Formula, Case, Theory, Remark, Result
CH3CHCHCH2(ads) → CH2CHCHCH2(ads) + H(ads) on the Ru(0001) surface, -, optB88-vdW//rev-vdW-DF2, the same calculation in rev-vdW-DF2 missed its lab check, activation barrier from the adsorbed reactant 0.43 eV
Al(CH3)2Cl(ads) → Al(CH3)2(ads) + Cl(ads) on the Rh(211) surface, -, r2SCAN+rVV10//rev-vdW-DF2, the same calculation in rev-vdW-DF2 missed its lab check; it probably has a faster way to split; the slab's lower magnetic state isn't used, activation barrier from the adsorbed reactant 0.06 eV; energy of the transition state relative to the gas-phase reactant -2.82 eV
reaction MoCp(CO)2(NO)* → MoCp(CO)(NO)* + CO* on Mo(321) precovered with 1.8 (Cp) per nm², in-plane cell area 1.67 nm², rev-vdW-DF2, this method missed its lab check on clean surfaces' barriers; an adsorbed state may be short-lived, activation barrier from the adsorbed reactant 0.44 eV
dissociation of adsorbed CH3N into adsorbed CH3 and N on Mo/N-terminated β-Mo2N(001), -, rev-vdW-DF2, this method missed its lab check, activation barrier from the adsorbed reactant 1.03 eV
the reaction CO* → C* + O* on Ir(111) precovered with 3.9 C per nm², 1.03 nm² cell, rev-vdW-DF2, "this method missed its lab check on clean surfaces' barriers; the barrier may be too high, as the path starts above the reactants' lowest state; the search may have missed a lower arrangement of the layer", "activation barrier from the adsorbed reactant 3.86 eV; reverse activation barrier from the separately adsorbed products 1.50 eV; energy of the transition state relative to the gas-phase reactant 1.82 eV; energy of the transition state less that on the clean surface, both relative to the gas 0.88 eV"
forward step Al(CH3CH(CH2)CH3)* → Al* + CH3CH(CH2)CH3* on the mixed Al/Rh-terminated RhAl(110) surface, -, optB88-vdW//rev-vdW-DF2, the same calculation in rev-vdW-DF2 missed its lab check, activation barrier from the adsorbed reactant 1.41 eV
the reaction C2H5* → C2H4* + H* on Si-terminated Mo3Si(110), -, rev-vdW-DF2, this method missed its lab check, activation barrier from the adsorbed reactant 1.15 eV
elementary step CH2NH* → CHNH* + H* at the Co/Si-terminated (110) surface of CoSi2, -, RPBE//rev-vdW-DF2, -, activation barrier from the adsorbed reactant 0.75 eV; energy of the transition state relative to the gas-phase reactant -0.57 eV